DFT results

* Ba3La3YO9 in R3, no. 146: PBEsol static k value 31
* Ba3PdO4 in I4/mmm, no. 139: GW (G0W0 from r2SCAN) computed band gap Eg 3.3 eV
* ordered Ba0.75Ca0.25S in Cmmm, no. 65: r²SCAN static k value 15
* CsIn5Bi2 in P3m1, no. 156: r2SCAN+SOC (remark: doubtful: it includes the strain energy of another functional's geometry) formation enthalpy 0.0 eV per atom
* Ca2SnTe2Se in C2/m, no. 12: r²SCAN electron effective mass m* 0.30 m_0
* RbCdSbBr3Cl3 in P1, no. 1, +0.8% uniaxial strain along [100]: BLYP E_strain 0.179 meV per atom, σ (uniaxial, tension positive) 0.109 GPa
* Ti2MoAl5 in Pmm2, no. 25: MS-B86bl formation enthalpy -0.3 eV per atom
* Rb2H2S in C2/c: r2SCAN+D3(BJ) mean electronic dielectric constant ε∞ 3.117, directionally averaged long-wavelength refractive index 1.765
* YSeCl in F-43m, no. 216: vdW-DF-C09 (remark: without LO-TO splitting) ω_max(Γ) 198 cm-1
* NbVW2 in F-43m, no. 216: HSEsol computed band gap Eg 0.0 eV
* Sr2RuGa in R3m: r2SCAN+rVV10 volume per atom 32 Å³/atom
* ScRuCo2C in P4/mmm, no. 123: LDA total magnetic moment per atom 0.2 μB/atom
* HgF2 in P3m1, no. 156: rVV10 lowest optical phonon frequency at Γ (imaginary shown as negative) 31.43 cm-1
* Ta8Al in I4/mmm, no. 139: WC mean density of states in a window of roughly ±0.2 eV centred on EF 1.054 states/eV per atom
* BaKAuF6 in C2, no. 5: HSE06 computed band gap Eg 3.6 eV
* RbVCl3 in P63/mmc, no. 194: PBE0 (remark: not the ground state) total magnetic moment per atom 0.6 μB/atom
* LuAlSi2O7 in C2: r2SCAN+D3(BJ)-ATM mean electronic dielectric constant ε∞ 3.086, directionally averaged long-wavelength refractive index 1.756
* Co4PtNi in P6/mmm, at 6 GPa: r2SCAN+rVV10 mean density of states in a window of roughly ±0.2 eV centred on EF 0.735 states/eV per atom, near-EF spin polarization -65.25 %, maximum atom-resolved spin moment 2.070 Bohr magnetons
* Al2Co in P4/mmm, no. 123: PBEsol c-axis unscreened plasma energy 4.589 eV, orientationally averaged ρλ figure of merit 9.901 10⁻¹⁶ Ω m², ρλ perpendicular to the c-axis 8.169 10⁻¹⁶ Ω m², bulk resistivity × MFP, c direction 17.19 10⁻¹⁶ Ω m², Hill-averaged Poisson ratio 0.250, polycrystalline P-wave velocity 7.439 km/s
* ordered CsSbS0.5Te1.5 in P1, no. 1: PBEsol hole effective mass mh* harmonically averaged over directions 1.370 m_0, Hill shear modulus 4.99 GPa, Hill Young's modulus EH 12.95 GPa, highest Gamma-point phonon wavenumber of the calculated cell 336.7 cm-1, Hill-averaged Poisson ratio 0.297, polycrystalline P-wave velocity 1.937 km/s
* ordered RbVBr2.5Cl0.5 in Amm2, no. 38: HSE06 (remark: not the ground state) total magnetic moment per atom 0.6 μB/atom
* ZnAl3 in I4/mmm: HSE12 mean density of states in a window of roughly ±0.2 eV centred on EF 0.310 states/eV per atom, average band velocity magnitude at EF 16.84 10⁵ m/s
* La3RuZn2 in P4/mmm, no. 123, -2.4% biaxial strain in the (001) plane: AM05 computed band gap Eg 0.0 eV
* fluorite-type CoSi2 in Fm-3m, no. 225, +1% biaxial strain in the (110) plane: PBEsol electrical resistivity at 300 K 10 μΩ cm [expt.: unstrained CoSi2 (Fm-3m): resistivity 15 μΩ cm (single crystal, 298 K, high residual resistivity from defects)]